Compound, System, Theory, Remark, Vertical ionization potential [eV]
gaseous Sc(NH2), name: amidoscandium, ωB97M-V//ωB97X-D3(BJ), "not checked against measurements; unsure, as CCSD(T) disagrees; not a one-electron transition, so may not be a spectrum's first strong band", 6.06